Computed values

Q: What does r2SCAN+rVV10 give for the etch step I(g) → I (on its neighbour Ge), with the surface's Ge-Ge parted (the first reaction of I• near the Ge-Ge back bond of (*Ge)GeI3; once the site has reacted with 2 HI) on H-terminated Ge(111) with one H per top-layer Ge atom (1.25 nm² surface cell) (remark: its electronic state is in doubt; without the halogen atom's spin-orbit coupling)?
A: The zero-point correction to the transition-state energy (relative to the separated reactants) is 0.00 eV and the zero-point correction to the reaction energy (from the separated reactants to the product) is 0.01 eV.

Task: estimate the r2SCAN+rVV10 result for the reaction Si-O + HBr → Si-Br + H-O of one molecule with one Si-O bond in amorphous MgSiO3 network (for one 1.64 Å Si–O bond chosen for a low-energy transition state, attacked Si bonded to 4 O, leaving O bonded to 1 Si and 2 Mg at 116° and 134° to that bond) (remark: a learned potential made the glass; other bonds change too; the highest of 2 saddles; a higher saddle may lie on the way).
Answer: zero-point correction to the transition-state energy (relative to the free gas and the empty glass) 0.05 eV

Q: What does r2SCAN+rVV10 give for the etch step (*Si)2SnCl2 + Cl(g) → (*Si)SnCl3 + *Si• (Cl• breaking the Sn-Si back bond, from the Sn side; once the site has reacted with 1 Cl2; Sn in place of the reacting Si atom) on Si(100)-(2×1) passivated with one Cl per dimer atom (two per dimer) (1.18 nm² surface cell) (remark: a structure isn't fully relaxed; includes the strain of a crowded layer; its electronic state is in doubt; without the halogen atom's spin-orbit coupling)?
A: The zero-point correction to the transition-state energy (relative to the separated reactants) is 0.01 eV.

Q: What does r2SCAN+rVV10 give for the reaction Ge-Ge + H2S → Ge-SH + H-Ge of one molecule with one Ge-Ge bond in amorphous GeSe network (attack on Ge bonded to 2 Se and 1 Ge at one representative 2.72 Å bond, displacing Ge bonded to 2 Se and 2 Ge at 114°, 115° and 127° to the breaking bond) (remark: a learned potential made the glass; includes a lasting rearrangement of the glass)?
A: The zero-point correction to the transition-state energy (relative to the free gas and the empty glass) is -0.03 eV.